Calculated properties

Y3CoAl3Si2 (P-62m) by HSE06 → bulk modulus 102 GPa
Zr2Sn (P4/nmm) by PET-MAD-S 1.6 (machine-learned potential) → bulk modulus 96 GPa
SbP3Se6 (P21/m) by PET-OMat-S+D3(BJ) (machine-learned potential) → bulk modulus 27 GPa
Cu2GaAlTe2Se2 (C2) by MACE-MPA-0+D3(BJ) (machine-learned potential) → bulk modulus 60 GPa
double perovskite Ba2CdWO6 (Fm-3m) by MACE-MPA-0 (machine-learned potential) → bulk modulus 110 GPa
Cd2SiTe4 (I-42m), in the Hg2SiTe4 lattice by MACE-MPA-0 (machine-learned potential) → bulk modulus 20 GPa
TlUF6 (R-3) by SOGGA → bulk modulus 16 GPa
InGeS3 (P-31m) by r²SCAN+D3(BJ) → bulk modulus 35 GPa